compound; space group; system; functional; remark; result
HoLiO2; #14; -; HSE06; 4f levels left out; calculated band gap 5.71 eV
Si3O3N2 (100); #46; -; r2SCAN; -; surface energy γ 2.56 J/m2
Ni13Ca2Sr2; #166; -; r2SCAN; -; "shear elastic modulus 31 GPa; elastic modulus 79 GPa"
Nb2VC2; C2/m; -; r2SCAN; -; "shear elastic modulus 138 GPa; elastic modulus 346 GPa"
Pb2SeF2 (001); #139; -; r²SCAN+rVV10; -; surface energy γ 0.46 J/m2
monoclinic lanthanum disulfide; -; -; r²SCAN+rVV10; -; "Wulff-averaged surface energy 0.80 J/m2; percentage of total facet area from the dominant form in the equilibrium morphology 33 %; flatness of the equilibrium crystal shape 1.01; elongation of the Wulff polyhedron 1.13; Wulff shape sphericity Ψ 0.91; formation energy E_f of 5 nm NPs -2.030 eV per atom"
WSc2O6; #162; -; r2SCAN; -; "calculated density 6.05 g/cm^3; E_hull (compound itself excluded from the hull) 112 meV/atom; cohesive energy (E_coh) 6.77 eV per atom"
AlFe5Zr3; #193; transition: Curie; r2SCAN; -; "energy cost of spin disorder 263 meV per spin; fraction of the local moment magnitude retained in the spin-disordered state 99 %; P(spin-disordered) − P(spin-ordered) 0.0 GPa"
Sr3Ga3Ge2NbO14; #150; -; PBEsol; -; compression modulus 97 GPa
Al2NiMn; #164; -; r2SCAN; -; compression modulus 117 GPa
InZr3N (010); #63; -; r2SCAN; -; work function 3.95 eV
AlFe3Ta2Sb; #160; -; r2SCAN; -; mean atomic volume 14.6 Å³ per atom